At the r²SCAN+rVV10 level, B3ON2F (space group Pnma) shows a density of 2.40 g/cm³, an energy above competing phases of 38 meV/atom and a cohesive energy of 6.57 eV/atom. At the r2SCAN level, trigonal CaAl2SiN4 (space group No. 152) shows a density of 3.32 g/cm³, an energy above competing phases of 79 meV/atom and a cohesive energy of 5.61 eV/atom. According to r2SCAN, rhombohedral MgSc7In23TcS48 (space group No. 146) has a density of 4.38 g/cm³, an energy above competing phases of 55 meV/atom and a cohesive energy of 3.96 eV/atom. According to r2SCAN, Y2Zr3Ta2C6 (space group R-3m) has a density of 7.94 g/cm³, an energy above competing phases of 49 meV/atom, a cohesive energy of 7.45 eV/atom and a states at Fermi level of 0.31 per eV per atom. According to r²SCAN+rVV10, Ta2BSe2 (space group R-3m) has a density of 9.90 g/cm³, an energy above competing phases of 13 meV/atom, a cohesive energy of 6.59 eV/atom and a states at Fermi level of 0.30 per eV per atom. At the r2SCAN level, tetragonal Ti5Re3OsPd (space group No. 99) shows a density of 12.09 g/cm³, an energy above competing phases of 10 meV/atom, a cohesive energy of 6.41 eV/atom and a states at Fermi level of 0.59 per eV per atom. According to r2SCAN, cubic Ti3TaC4 (space group No. 221) has a density of 7.41 g/cm³, an energy above competing phases of 1 meV/atom and a states at Fermi level of 0.21 per eV per atom. At the r2SCAN level, tetragonal Mg2NiIrAl (space group No. 107) shows a density of 7.24 g/cm³, an energy above competing phases of 38 meV/atom, a cohesive energy of 4.25 eV/atom and a states at Fermi level of 0.30 per eV per atom. According to r2SCAN, tetragonal In7GaAl8As16 (space group No. 81) has a density of 4.74 g/cm³, an energy above competing phases of 6 meV/atom and a cohesive energy of 3.45 eV/atom. According to r2SCAN, monoclinic Al3Si33BC36 (space group No. 8) has a density of 3.19 g/cm³, an energy above competing phases of 63 meV/atom and a cohesive energy of 6.33 eV/atom. According to r2SCAN, tetragonal CaPd4Al (space group No. 123) has a density of 8.45 g/cm³, an energy above competing phases of 34 meV/atom, a cohesive energy of 4.42 eV/atom and a states at Fermi level of 0.40 per eV per atom. At the r2SCAN level, monoclinic GaPaO4 (space group No. 13) shows a density of 8.61 g/cm³, an energy above competing phases of 36 meV/atom and a cohesive energy of 6.51 eV/atom. At the r2SCAN level, WMnIr2 (space group P4/mmm) shows a density of 18.03 g/cm³, an energy above competing phases of 5 meV/atom, a cohesive energy of 6.74 eV/atom and a states at Fermi level of 0.49 per eV per atom. Measurements on GaS (P63/mmc) find a density of 3.86 g/cm³ (298 K). At the r²SCAN+rVV10 level, hexagonal gallium(II) sulfide (GaS) (space group No. 190) shows a density of 3.79 g/cm³, an energy above competing phases of 8 meV/atom and a cohesive energy of 3.82 eV/atom. At the r2SCAN level, NaCu3Sn2O6 (space group C2/m) shows a density of 5.75 g/cm³, an energy above competing phases of 19 meV/atom and a cohesive energy of 4.38 eV/atom. According to r2SCAN, tetragonal Mn3Al2Bi (space group No. 129) has a density of 6.48 g/cm³, an energy above competing phases of 115 meV/atom, a cohesive energy of 3.31 eV/atom and a states at Fermi level of 0.65 per eV per atom. According to r2SCAN, trigonal Ir9HgSn8Sb2 (space group No. 164) has a density of 12.79 g/cm³, an energy above competing phases of 80 meV/atom, a cohesive energy of 4.97 eV/atom and a states at Fermi level of 0.47 per eV per atom. According to r2SCAN, Ru5Si3 (space group Pbam) has a density of 9.52 g/cm³, an energy above competing phases of 38 meV/atom, a cohesive energy of 6.14 eV/atom and a states at Fermi level of 0.66 per eV per atom. According to revTPSS, Y2ScNi (space group Pnma) has a density of 4.92 g/cm³ and a states at Fermi level of 1.06 per eV per atom. According to r2SCAN, Sr2Pt(OH)2S2 (space group C2/m) has a density of 5.16 g/cm³, an energy above competing phases of 39 meV/atom and a cohesive energy of 4.56 eV/atom. At the r²SCAN+D4 level, rhombohedral HgSbAs (space group No. 160) shows a density of 7.35 g/cm³, an energy above competing phases of 62 meV/atom and a states at Fermi level of 0.10 per eV per atom. According to r2SCAN, tetragonal Fe4Ni3Pt2 (space group No. 139) has a density of 11.76 g/cm³, an energy above competing phases of 100 meV/atom, a cohesive energy of 5.02 eV/atom and a states at Fermi level of 0.71 per eV per atom. According to r2SCAN, monoclinic CsHf6O11N (space group No. 15) has a density of 6.62 g/cm³, an energy above competing phases of 97 meV/atom and a cohesive energy of 7.30 eV/atom. At the r2SCAN level, orthorhombic LiMoP (space group No. 59) shows a density of 4.71 g/cm³, a cohesive energy of 4.12 eV/atom and a states at Fermi level of 0.22 per eV per atom.